{"compound": "CaFI on WSeTe", "method": "r²SCAN+rVV10 with HSE06 band edges", "conduction band offset of CaFI with respect to WSeTe [eV]": 1.35}
{"compound": "1L-PtS2/1L-BiOI", "method": "r²SCAN+rVV10 with HSE06 band edges", "conduction band offset of PtS2 with respect to BiOI [eV]": 0.523}
{"compound": "ZnPS3 on WSe2", "method": "r²SCAN+rVV10 with HSE06 band edges", "conduction band offset of ZnPS3 with respect to WSe2 [eV]": 0.179}
{"compound": "MgCl2 on HfSSe", "method": "r²SCAN+rVV10 with HSE06 band edges", "conduction band offset of MgCl2 with respect to HfSSe [eV]": 3.05}
{"compound": "1L-WSTe/1L-GeSe", "method": "r²SCAN+rVV10 with HSE06 band edges", "conduction band offset of WSTe with respect to GeSe [eV]": 0.140}
{"compound": "1L-WTe2/1L-PtTeS", "method": "r²SCAN+rVV10 with HSE06 band edges", "remark": "unreliable, as it has next to no gap", "conduction band offset of WTe2 with respect to PtTeS [eV]": 1.25}
{"compound": "1L-ZnPS3/1L-MoSeTe", "method": "r²SCAN+rVV10 with HSE06 band edges", "conduction band offset of ZnPS3 with respect to MoSeTe [eV]": 0.0218}
{"compound": "1L-SnO/1L-ZrNI", "method": "r²SCAN+rVV10 with HSE06 band edges", "conduction band offset of SnO with respect to ZrNI [eV]": 2.08}
{"compound": "1L-CdBr2/1L-Mo0.5W0.5S2", "method": "r²SCAN+rVV10 with HSE06 band edges", "conduction band offset of CdBr2 with respect to Mo0.5W0.5S2 [eV]": 0.487}
{"compound": "1L-PtSeS/1L-Mo0.25W0.75Se2", "method": "r²SCAN+rVV10 with HSE06 band edges", "conduction band offset of PtSeS with respect to Mo0.25W0.75Se2 [eV]": -0.906}
{"compound": "1L-WSe2/1L-HfSe2", "method": "r²SCAN+rVV10 with HSE06 band edges", "conduction band offset of WSe2 with respect to HfSe2 [eV]": 1.22}
{"compound": "1L-CaFI/1L-MoSe2", "method": "r²SCAN+rVV10 with HSE06 band edges", "conduction band offset of CaFI with respect to MoSe2 [eV]": 2.01}
{"compound": "1L-CdCl2/1L-SbI3", "method": "r²SCAN+rVV10 with HSE06 band edges", "conduction band offset of CdCl2 with respect to SbI3 [eV]": 0.483}
{"compound": "1L-HfS2/1L-ZrNI", "method": "r²SCAN+rVV10 with HSE06 band edges", "conduction band offset of HfS2 with respect to ZrNI [eV]": -0.660}
{"compound": "1L-WSe2/1L-HfS3", "method": "r²SCAN+rVV10 with HSE06 band edges", "conduction band offset of WSe2 with respect to HfS3 [eV]": 1.07}
{"compound": "1L-BiOCl/1L-phosphorene", "method": "r²SCAN+rVV10 with HSE06 band edges", "conduction band offset of BiOCl with respect to phosphorene [eV]": -0.833}